- CdS [P63mc], wurtzite structure, in shear on (0001) along [1-100], other stresses relaxed: r2SCAN strain normal to the shear plane at 1.4% shear strain 0.0 %, strain normal to the shear plane at 3.5% shear strain 0.0 %, strain normal to the shear plane at 7% shear strain 0.0 %, strain normal to the shear plane at 10.5% shear strain 0.0 %, strain normal to the shear plane at 14% shear strain 0.0 %, strain normal to the shear plane at 17.5% shear strain -0.1 %